First-principles data

compound; space group; system; functional; remark; result
orthorhombic Mn2SnS4; Cmmm; (001) in-plane biaxial strain of +2.4%; PET-OMat-S (machine-learned potential); -; volume 20.9 Å³ per atom
rhombohedral CdInAlO4; R3m; -; DFT (r2SCAN); -; calculated band gap 1.53 eV
rhombohedral LuInScAlO6; R3; -; DFT (r2SCAN); doubtful; hole mass (harmonic mean over directions) 2.046 m_e
In3Ga2P3As2; Imm2; -0.5% biaxial strain in the (001) plane; DFT (PBEsol); -; "lattice constant a 4.058 Å; lattice constant b 4.069 Å; lattice constant c 29.20 Å; density 5.006 g/cm³; mean distance to the nearest neighbour 2.471 Å; shortest distance from In to its first shell of neighbours 2.532 Å"
monoclinic SnGeSi10; Cm; (010) in-plane biaxial strain of -3.6%; DFT (PBE); -; "energy relative to the unstrained cell 33.55 meV/atom; mean in-plane stress, positive in tension -6.770 GPa"
NaLiMn2Te4; Pm; -; DFT (PBE); -; "spin polarisation near the Fermi level 58.37 %; largest spin moment on one atom 4.002 μB"
SnSiO4; P21; +4.5% uniaxial strain along [010], other dimensions held; MACE-MPA-0 (machine-learned potential); doubtful: it relaxed to a cell whose proportions differ from the given one's by over 8%; uniaxial stress, positive in tension 3.125 GPa
trigonal ordered In0.5Al0.5N; P3m1; -; SevenNet-l3i5 (machine-learned potential); -; volume 13.3 Å³ per atom